Simulation summary

Within DFT-r2SCAN, a Ga atom (bonded to 4 O; 3.01 Å from the defect) at an O vacancy holding two H (charge 0; as two H on metals; the missing O was bonded to 2 In, 1 Ga and 1 Zn; nearest metals In at 2.0 Å, Ga at 2.3 Å, In at 2.5 Å, Zn at 2.5 Å and Zn at 3.4 Å) in underdense amorphous InGaZnO4 of density 4.75 g/cm³ (remark: such values missed their lab check; a learned potential made the glass) is found to have a ⁷¹Ga NMR quadrupolar coupling parameter C_Q of -20.0 MHz and a quadrupolar asymmetry of 0.34.

The C-O pair (interstitial C and interstitial O) in CuAl2 (I4/mcm) (θ phase structure, 96-site supercell, 2.75 Å apart, sharing 2 host neighbours, C beside 4 Al, O beside 4 Al) was studied in RPBE on rescaled r²SCAN geometries (remark: not checked against measurements; may not be converged with the k-mesh), where its binding energy of the complex (positive if association is favoured) equals 0.018 eV.

the gas-phase dissociation Rh(acac)(CO)⁻ → Rh(CO)⁻ + acac (acac: acetylacetonato) was studied in ωB97M-V//ωB97X-D3(BJ) (remark: not checked against measurements), where its fragmentation energy at 0 K equals 3.90 eV.

A free-standing 0.63 nm thick (110) film of ruthenium aluminide (Pm-3m) (3-layer slab at 300 K, current in the [1-10] direction) was studied in PBEsol on rescaled r²SCAN geometries (remark: not checked against measurements), where its width-normalised Sharvin conductance G_Sh/W equals 7.43 G₀/nm, its ballistic conductance per unit area equals 0.912 ×10¹⁵ S/m², its ballistic conductance per area normalized to the bulk value equals 0.666 and its conductivity normalised by its bulk value at the same constant τ equals 0.498.

Interstitial Mg in C (Fd-3m) (neutral) was studied in DFT-r2SCAN, where its d(Mg–C) to the closest C atom equals 1.72 angstrom, its Mg–C stretching force constant for the nearest C atom equals 32.0 eV/Å², its distance between Mg and its 2nd closest neighboring C atom equals 1.75 angstrom, its radial Mg–C force constant k_r (2nd closest neighbouring C atom) equals 29.8 eV/Å², its distance between Mg and its 3rd closest C neighbor equals 1.81 angstrom and its k_stretch(Mg–C) for the 3rd nearest C equals 24.0 eV/Å².

BCl* + H* → HCl* + B* on Rh(111) was studied in optB88-vdW//rev-vdW-DF2 (remark: the same calculation in rev-vdW-DF2 missed its lab check), where its E_a relative to separately adsorbed reactants equals 2.05 eV.

Within DLPNO-CCSD(T)/CBS//B3LYP-D4 plus ωB97M-V/SMD solvation with no outer waters and a literature proton hydration energy, the formation of [BOF2(OH)]²⁻(aq) and H⁺(aq) from [BF2(OH)2]⁻(aq) (remark: the same calculation in ωB97M-V/SMD missed its lab check; the method's mean absolute error on like measurements is 4.4 log units) is found to have a dissociation constant (pKa, 25 °C) of 30.7.

The reaction H* + H* → H2(g) (recombinative desorption) at the two atoms of one dimer (Ge-H and Si-H) on otherwise clean Ge(001)-2×1 (2.56 nm² cell) was studied in transition-state theory on HSE06-D3(BJ)//r²SCAN+rVV10 (remark: r2SCAN+rVV10 missed its lab check on barriers; a higher saddle may lie on the way; other bonds change too; the surface rearranged as it relaxed), where its decadic logarithm of the kinetic constant for passing over the barrier, k in s⁻¹, at 300 °C equals -3.4, its decadic logarithm of the kinetic constant for passing over the barrier, k in s⁻¹, at 400 °C equals -0.9 and its decadic logarithm of the kinetic constant for passing over the barrier, k in s⁻¹, at 500 °C equals 1.0.